Calculated properties

At the PET-OMAD-S (machine-learned potential) level, Hg2AsI in R3m shows a second-order elastic constant C44 of 1.90 GPa and a Poisson's ratio (Voigt–Reuss–Hill average) of 0.391.
According to PBEsol, GaSb (gallium antimonide) has a longitudinal sound speed in the polycrystalline material of 4.084 km s⁻¹, a S-wave velocity of the polycrystalline material of 2.348 km s⁻¹ and a Θ_D (elastic) of 254.0 K. As measured, it has a longitudinal speed of sound of 4.26 km/s (298 K), a transverse speed of sound of 2.52 km/s and a Debye temperature of 265 K (bulk value).
According to SevenNet-0 (machine-learned potential), a neutral O interstitial in orthorhombic PtSi in Pnma (32-atom cell, Pt-rich) has an E_form of -0.35 eV.
According to PBE, a sheet of Sn3H (with Br for the outermost H) has a vacuum work function of 5.70 eV.
At the SCAN level, the (010) facet of In3GaN4 in Cm (6.9 Å slab) (remark: doubtful: it includes the strain energy of another functional's geometry) shows a specific surface energy of 1.50 J m-2.
At the HSE06@PBE level, the (11-20) facet of CaMgS2 in R-3m (5.7 Å slab) shows a calculated energy band gap of 2.50 eV.
According to PBE+D3(BJ), the (110) facet of CuTe (copper monotelluride) in Fm-3m (3.8 Å slab) has an electronic DOS in a window of about ±0.2 eV centered on the Fermi energy of 1.154 states/eV per atom.
According to revTPSS, the (0001) facet of Si3As3N in P63/m (9.6 Å slab) has an electron affinity of 4.04 eV.